Computed values

Compound  Case  Method  Remark  Si-29 contact hyperfine constant [MHz]  A<sub>dip</sub>(²⁹Si) (A∥ = A<sub>iso</sub> + 2A_dip) [MHz]
diamond cubic Si  Bi<sub>Si</sub>-Pt<sub>Si</sub>, charge 0, spin 1/2, about Cs symmetry, nucleus: Si with 4 Si at 2.35 to 2.36 Å, 5.6 Å from the atom with the most spin  r2SCAN on HSE06 geometries  the ground state is unsure; the isotropic part lacks core polarization  -29.7  -3.82